r2SCAN+rVV10 run on Ba-doped polar orthorhombic Hf0.5Zr0.5O2 (Pca2₁) with Ba on 3.12% of cation sites and charge-compensating vacancies on 1.56% of O sites, unstressed, a single quasi-random Zr16Hf15BaO63 supercell, uniform P reversal in which polar and spacer layers trade places finished: transition-state volume per cation = 34.01 Å^3, calculated VBM–CBM gap (at the transition state) = 4.3 eV
r2SCAN+rVV10 run on wurtzite ZnO with Mg on 16.7% of the cation sites, (0001) film at +2% biaxial strain, one quasi-random Zn40Mg8O48 cell, lowest unconstrained path found for polarization reversal in 48 formula units finished: transition-state volume per cation = 24.00 Å^3, lattice parameter ratio c/a of the transition-state structure = 1.548, calculated VBM–CBM gap (at the transition state) = 1.6 eV
r2SCAN+rVV10 run on wurtzite GaN with Ca on 4.17% of the cation sites and Nb on 2.08% of the cation sites, stress-free, one quasi-random Ga45Ca2NbN48 cell, uniform polarization reversal through the layered hexagonal structure finished: transition-state volume per cation = 22.61 Å^3, lattice parameter ratio c/a of the transition-state structure = 1.404, calculated VBM–CBM gap (at the transition state) = 1.8 eV
r2SCAN+rVV10 run on t-ZrO2 (space group P42/nmc) with 12.5% Ge placed in adjacent cation planes in turn, the planes perpendicular to c of the polar phase, supercell of Zr28Ge4O64, σ_ij = 0 for all components finished: cell volume per cation = 33.18 Å^3
r2SCAN+rVV10 run on wz-AlN:Ca,Ti with 12.5% Ca and 12.5% Ti as percentages of all cation sites, unstressed, one Al36Ca6Ti6N48 SQS, +P to −P along the lowest unconstrained path located, 48 f.u. switched finished: transition-state volume per cation = 22.93 Å^3, lattice parameter ratio c/a of the transition-state structure = 1.568, calculated VBM–CBM gap (at the transition state) = 1.5 eV
r2SCAN+rVV10 run on Pb-doped polar orthorhombic Hf0.5Zr0.5O2 (Pca2₁) with Pb on 9.38% of cation sites and charge-compensating vacancies on 4.69% of O sites, no applied stress, one quasirandom Zr15Hf14Pb3O61 supercell, single-domain homogeneous reversal, Pbcm-mediated, O crossing from one side of the cation planes to the other finished: transition-state volume per cation = 33.48 Å^3, calculated VBM–CBM gap (at the transition state) = 3.2 eV
r2SCAN+rVV10 run on polar orthorhombic (Pca21) Hf0.5Zr0.5O2 with Al on 3.12% of the cation sites and Ta on 3.12% of the cation sites, stress-free, one quasi-random Hf15Zr15AlTaO64 cell, uniform polarization reversal with oxygen crossing the cation planes, through Pbcm finished: transition-state volume per cation = 32.40 Å^3, calculated VBM–CBM gap (at the transition state) = 4.2 eV
r2SCAN+rVV10 run on wurtzite AlN doped with Sc (50% of all cation sites), with the dopants filling adjacent c-planes in sequence, σ = 0, Al24Sc24N48 cell, uniform +P → layered hexagonal → −P switching finished: transition-state volume per cation = 23.91 Å^3, lattice parameter ratio c/a of the transition-state structure = 1.366, calculated VBM–CBM gap (at the transition state) = 3.2 eV
r2SCAN+rVV10 run on Sc-doped polar orthorhombic ZrO2 (Pca2₁) with Sc on 6.25% of cation sites and charge-compensating vacancies on 1.56% of O sites, (001) epitaxial film, 0% biaxial strain, alloy modeled by one Zr30Sc2O63 SQS, polarization reversal of 32 formula units along the lowest path found without constraints finished: transition-state volume per cation = 33.93 Å^3, calculated VBM–CBM gap (at the transition state) = 4.0 eV
r2SCAN+rVV10 run on w-Ga0.75Sc0.25N:In with In at 8.33% of cation sites, 0 GPa, Ga32Sc12In4N48 quasirandom supercell, single configuration finished: cell volume per cation = 24.63 Å^3, lattice parameter ratio c/a = 1.590, average internal structural parameter u = 0.3834
r2SCAN+rVV10 run on GaN with 4.17% cation-site B doping in the layered-hexagonal (h-BN-type) phase, layers held planar, epitaxially strained to the (0001) plane of the wurtzite phase at -3% biaxial strain, single Ga46B2N48 SQS finished: cell volume per cation = 23.92 Å^3, lattice parameter ratio c/a = 1.935, average biaxial film stress σ_f (compressive negative) = -14.6 GPa
r2SCAN+rVV10 run on wurtzite AlN with Li on 12.5% of the cation sites and Ta on 12.5% of the cation sites, stress-free, one quasi-random Al36Li6Ta6N48 cell finished: cell volume per cation = 21.62 Å^3, lattice parameter ratio c/a = 1.519, average internal structural parameter u = 0.4006